First-principles data

formula; system; method; remark; result
amorphous In-Ga-Zn-O (In:Ga:Zn = 2:3:1); O atom (neighbours Ga at 1.79 Å (which has 4 O), In at 2.08 Å (5 O), In at 2.11 Å (6 O)), melt-quench model no. 8, without defects; r2SCAN meta-GGA; "not checked against measurements; a learned potential made the glass"; initial-state O 1s binding-energy shift (relative to its element's mean in the defect-free film) -0.03 eV
amorphous In-Ga-O with In:Ga = 2:1; "O atom (bonded to 3 In; to 4 In without the defect; 2.51 Å from the defect) at an O vacancy holding one H (charge -1; as H on metal; the missing O was bonded to 2 In and 1 Ga; nearest metals Ga at 1.8 Å, In at 2.0 Å, In at 2.4 Å, In at 3.4 Å and In at 3.5 Å)"; r2SCAN meta-GGA; "not checked against measurements; a learned potential made the glass; it may ionize in a larger cell; metals trap two of the electrons, and in HSE06 such forms are almost never as stable as charge +1; includes a lasting rearrangement of the glass; without the cell's charged background, about 0.2 eV higher per unit of positive charge; with the core hole its sign may differ"; "initial-state O 1s binding-energy shift (relative to its element's mean in the defect-free film) -0.27 eV; initial-state O 1s binding-energy shift (relative to the same atom without the defect) -0.21 eV"
amorphous In-Ga-Zn-O (In:Ga:Zn = 3:2:1); "O atom (bonded to 1 In and 2 Ga; 2.97 Å from the defect) at interstitial H (charge -1; as a hydroxyl; nearest metals Ga at 2.5 Å, In at 2.7 Å, In at 2.9 Å, In at 2.9 Å and In at 3.0 Å)"; r2SCAN meta-GGA; "not checked against measurements; a learned potential made the glass; it may ionize in a larger cell; metals trap two of the electrons, and in HSE06 such forms are almost never as stable as charge +1; includes a lasting rearrangement of the glass; without the cell's charged background, about 0.2 eV higher per unit of positive charge; with the core hole its sign may differ"; "initial-state O 1s binding-energy shift (relative to its element's mean in the defect-free film) -0.09 eV; initial-state O 1s binding-energy shift (relative to the same atom without the defect) 0.05 eV"
amorphous Ga-Zn-O with Ga:Zn = 1:1; "O atom (bonded to 2 Ga and 2 Zn; to 2 Ga and 1 Zn without the defect; 2.58 Å from the defect) at interstitial H (charge -1; as H on metal; nearest metals Zn at 1.6 Å, Zn at 2.2 Å, Zn at 2.4 Å, Zn at 2.8 Å and Ga at 2.8 Å)"; r2SCAN meta-GGA; "not checked against measurements; a learned potential made the glass; usually not the lowest form at this charge; includes a lasting rearrangement of the glass; without the cell's charged background, about 0.2 eV higher per unit of positive charge; with the core hole its sign may differ"; "initial-state O 1s binding-energy shift (relative to its element's mean in the defect-free film) -0.19 eV; initial-state O 1s binding-energy shift (relative to the same atom without the defect) -0.28 eV"
amorphous Ga-Zn-O with Ga:Zn = 1:5; "O atom (bonded to 4 Zn; 2.97 Å from the defect) (the lower in shift of 2 such) at an O vacancy with one H 2.3 Å away (charge -1; as H on metal; the missing O was bonded to 1 Ga and 3 Zn; the metals nearest to the vacant site are Zn at 1.3 Å, Ga at 1.5 Å, Zn at 2.0 Å, Zn at 2.4 Å and Zn at 3.5 Å)"; r2SCAN meta-GGA; "not checked against measurements; a learned potential made the glass; metals trap two of the electrons, and in HSE06 such forms are almost never as stable as charge +1; without the cell's charged background, about 0.2 eV higher per unit of positive charge; with the core hole its sign may differ"; "initial-state O 1s binding-energy shift (relative to its element's mean in the defect-free film) 0.22 eV; initial-state O 1s binding-energy shift (relative to the same atom without the defect) 0.11 eV"
amorphous In-Zn oxide (In:Zn = 2:1); "O atom (bonded to 3 In and 1 Zn; 2.79 Å from the defect) at an O vacancy (charge +2; the missing O was bonded to 4 In; nearest metals In at 2.1 Å, In at 2.3 Å, In at 2.5 Å, In at 2.6 Å and In at 3.3 Å)"; r2SCAN meta-GGA; "not checked against measurements; a learned potential made the glass; without the cell's charged background, about 0.2 eV higher per unit of positive charge; with the core hole its sign may differ"; "initial-state O 1s binding-energy shift (relative to its element's mean in the defect-free film) 0.25 eV; initial-state O 1s binding-energy shift (relative to the same atom without the defect) 0.40 eV"
amorphous In-Ga-O with In:Ga = 1:1; "O atom (bonded to 1 In and 2 Ga; 2.89 Å from the defect) at an O vacancy holding one H (charge +1; as H on metal; the missing O was bonded to 1 In and 2 Ga; nearest metals Ga at 1.9 Å, In at 2.2 Å, Ga at 2.4 Å, Ga at 2.9 Å and Ga at 3.5 Å)"; r2SCAN meta-GGA; "not checked against measurements; a learned potential made the glass; without the cell's charged background, about 0.2 eV higher per unit of positive charge; with the core hole its sign may differ"; "initial-state O 1s binding-energy shift (relative to its element's mean in the defect-free film) 0.22 eV; initial-state O 1s binding-energy shift (relative to the same atom without the defect) 0.08 eV"
amorphous In-Zn-O with In:Zn = 1:3; "O atom (bonded to 4 Zn; 2.63 Å from the defect) at an O vacancy holding one H (charge -1; as H on metal; the missing O was bonded to 1 In and 3 Zn; nearest metals In at 1.7 Å, Zn at 1.9 Å, Zn at 2.0 Å, Zn at 2.2 Å and Zn at 3.1 Å)"; r2SCAN meta-GGA; "not checked against measurements; a learned potential made the glass; it may ionize in a larger cell; metals trap two of the electrons, and in HSE06 such forms are almost never as stable as charge +1; without the cell's charged background, about 0.2 eV higher per unit of positive charge; with the core hole its sign may differ"; "initial-state O 1s binding-energy shift (relative to its element's mean in the defect-free film) 0.24 eV; initial-state O 1s binding-energy shift (relative to the same atom without the defect) 0.26 eV"